Computed values

PBE run on Hf2Zr2S4TeSe3, sheet finished: hole effective mass (harmonic mean over directions) = 0.162 mₑ, ΔE_mix vs. isostructural 2D HfZrS2Se2 and 2D HfZrS2Te2 = -0.094 meV atom⁻¹
LDA run on 3R-moly disulfide, isolated sheet, 2 layers finished: hole effective mass (harmonic mean over directions) = 1.091 mₑ
PBE+D3(BJ) run on As2Se3 (diarsenic triselenide) in P2_1/c, No. 14, isolated sheet, 1 layer finished: hole effective mass (harmonic mean over directions) = 0.436 mₑ
PBEsol run on TiZr2Si3O12 in P2, No. 3 (remark: doubtful) finished: hole effective mass (harmonic mean over directions) = 2.203 mₑ
GFN1-xTB (tight binding) run on TiSnSi8C10 in R3m (remark: doubtful: the gap is so narrow that the bands may be inverted) finished: hole effective mass (harmonic mean over directions) = 1.277 mₑ
PBE+D3(BJ) run on W3MoS8 in Imm2 finished: hole effective mass (harmonic mean over directions) = 0.659 mₑ
mBJ run on PbZrBa2O6 in P4/mmm, No. 123 (remark: doubtful) finished: hole effective mass (harmonic mean over directions) = 0.686 mₑ
r2SCAN+D4 run on BiSbTe3 in R3m, No. 160 (remark: doubtful: the gap is so narrow that the bands may be inverted) finished: hole effective mass (harmonic mean over directions) = 0.034 mₑ; vs expt.: BiSbTe3 (R-3m): hole mass 0.14 m_e (single crystal, cyclotron mass, field normal to sample surface, p-type metallic sample, Shubnikov-de Haas oscillations)
PBE run on ordered Mg0.2Cd0.2Zn0.6O in Cm, No. 8 (remark: doubtful) finished: hole effective mass (harmonic mean over directions) = 0.494 mₑ
PBE run on CdPbSSe in R3m, No. 160 finished: hole effective mass (harmonic mean over directions) = 0.565 mₑ
PBE+D3(BJ) run on TiCl4 (tetrachlorotitanium) in C2/c, No. 15 (remark: doubtful) finished: hole effective mass (harmonic mean over directions) = 1.443 mₑ
PBE run on ordered Cs2Na1.5Li0.5SiO4 in P1, No. 1 (remark: doubtful) finished: hole effective mass (harmonic mean over directions) = 5.834 mₑ
PBEsol run on Cs2H4AsPO8 in Pm (remark: doubtful) finished: hole effective mass (harmonic mean over directions) = 6.325 mₑ
LDA run on SnTi3Si4S16 in I-4m2, No. 119 finished: hole effective mass (harmonic mean over directions) = 0.996 mₑ
r2SCAN run on Sc3InYN5 in Cm, No. 8 finished: hole effective mass (harmonic mean over directions) = 0.576 mₑ
r2SCAN run on PdRbCsBrCl5 in Imm2, No. 44 (remark: doubtful) finished: hole effective mass (harmonic mean over directions) = 1.472 mₑ
GLLB-SC run on HfTiN2Cl2 in Pmm2 (remark: doubtful) finished: hole effective mass (harmonic mean over directions) = 0.539 mₑ
PBE run on ScGa2As3 in Cm, No. 8 finished: hole effective mass (harmonic mean over directions) = 0.177 mₑ
PBEsol run on Li4C2P3N in Amm2, No. 38 (remark: doubtful) finished: hole effective mass (harmonic mean over directions) = 0.137 mₑ
PBEsol run on Be4La2YScO10 in P1 (remark: doubtful) finished: hole effective mass (harmonic mean over directions) = 1.363 mₑ
PBEsol run on ordered Cd0.4Zn0.6S0.8Se0.2 in R3m, No. 160 finished: hole effective mass (harmonic mean over directions) = 0.299 mₑ
rev-vdW-DF2 run on SnO (tin(II) oxide) in Pmn2_1, No. 31, isolated sheet, 3 layers finished: hole effective mass (harmonic mean over directions) = 2.292 mₑ
r2SCAN+D4 run on In3GaTe2Se2 in Cm finished: hole effective mass (harmonic mean over directions) = 0.198 mₑ
PBEsol run on Al3Ga2InP3As3 in Cm, No. 8 finished: hole effective mass (harmonic mean over directions) = 0.215 mₑ, arithmetic mean of the Voigt and Reuss shear moduli = 41.57 GPa, Hill-averaged Young's modulus = 105.2 GPa, ω_max(Γ) of the simulation cell = 417.1 cm⁻¹, mixing enthalpy with respect to R3m GaAlPAs and R3m InAlPAs = -3.059 meV atom⁻¹, ν_H = 0.266
revPBE+D3(BJ) run on beta-gallium monosulfide in P6_3/mmc, No. 194, isolated sheet, 2 layers finished: hole effective mass (harmonic mean over directions) = 4.221 mₑ
revPBE run on ordered Si1.5Ge1.5N4 in R-3m, No. 166 finished: hole effective mass (harmonic mean over directions) = 0.661 mₑ, mixing enthalpy with respect to Fd-3m Ge3N4 and Fd-3m Si3N4 = 72.93 meV atom⁻¹
PBE run on ordered Mg0.5Zn0.5SiO3 in R3, No. 146 (remark: doubtful) finished: hole effective mass (harmonic mean over directions) = 2.519 mₑ
WC run on GaKCs2Cl6 in F-43m, No. 216 (remark: doubtful) finished: hole effective mass (harmonic mean over directions) = 3.323 mₑ
PBE+D3(BJ) run on BiSbBr6 in R3, No. 146 finished: hole effective mass (harmonic mean over directions) = 6.088 mₑ, arithmetic mean of the Voigt and Reuss shear moduli = 5.81 GPa, Hill-averaged Young's modulus = 14.86 GPa, elastic tensor component C11 = 23.54 GPa, elastic tensor component C12 = 9.79 GPa
LDA run on ordered ZrS0.5Se1.5 in Cm, No. 8, isolated sheet, 1 layer finished: hole effective mass (harmonic mean over directions) = 0.160 mₑ
PBEsol run on Pt3PdTi4Si4 in P-43m, No. 215 (remark: doubtful) finished: hole effective mass (harmonic mean over directions) = 0.801 mₑ
LDA run on Ca2SrAsBr3 in P4/mmm, No. 123 finished: hole effective mass (harmonic mean over directions) = 0.277 mₑ, arithmetic mean of the Voigt and Reuss shear moduli = 24.57 GPa, Hill-averaged Young's modulus = 61.32 GPa, mixing enthalpy with respect to Pm-3m Ca3AsBr3 and Pm-3m Sr3AsBr3 = 19.67 meV atom⁻¹, ν_H = 0.248, polycrystalline longitudinal sound velocity = 4.330 km/s